V_O–H complex near the a-HfO<sub>2</sub>/a-SiO<sub>2</sub> interface, a-SiO<sub>2</sub> side of interface 1, d = 5.5 Å
functional: HISS
remark: one site in one model; one charge is only metastable; the passivant doesn't stay bonded at the defect; the same calculation in HSE06 missed its lab check
defect level (+2/+1) above E<sub>V</sub> of a-HfO<sub>2</sub>: -0.50 eV

an O vacancy near the interface of amorphous HfO2 on amorphous Al2O3, 3.0 Å into the amorphous Al2O3 from interface 1, at a site bonded to 3 Al
functional: DFT (r2SCAN)
remark: one site in one model; a metastable level in HSE06; not converged with the cell's size; the same calculation in HSE06 missed its lab check
defect level (+1/0) above E<sub>V</sub> of a-HfO<sub>2</sub>: 3.19 eV